Crystal; Case; Theory; Remark; ΔETS relative to the clean surface (gas-phase reference for both) [eV]
the reaction (CH3)2NNH2* → N(CH3)2* + NH2* on Mo(110) precovered with 1.1 PhMe per nm²; 1.75 nm² cell; optB88-vdW//rev-vdW-DF2; "the same calculation in rev-vdW-DF2 missed its lab check on clean surfaces' barriers; the clean surface's cell may differ in width"; 0.20
elementary step CH3OH* ⟶ CH3O* + H* on a Ru(0001) surface precovered with hexafluoroacetylacetonate at 1.3 nm⁻²; 1.59 nm² cell, hfac: hexafluoroacetylacetonate; RPBE//rev-vdW-DF2; "the barrier may be too high, as the path starts above the reactants' lowest state; the clean surface's cell may differ in width"; 0.00
the reaction RhCp(CO)2* + O* → Rh(CO)2* + cyclo[CH(O)CHCHCHCH]* on Rh(211) precovered with 7.9 O per nm²; 1.78 nm² cell; optB88-vdW//rev-vdW-DF2; "the same calculation in rev-vdW-DF2 missed its lab check on clean surfaces' barriers; the layer rearranges into a higher form than its reference, and a lower one may exist; the clean surface's cell may differ in width"; 3.00
Ir(CH2CHCH2)(CO)3* → Ir(CH2CHCH)(CO)3* + H* on Ir(211) with 5.5 × 10¹⁴ H atoms/cm² present beforehand; 1.82 nm² cell; optB88-vdW//rev-vdW-DF2; "the same calculation in rev-vdW-DF2 missed its lab check on clean surfaces' barriers; it binds differently on the clean surface"; 0.69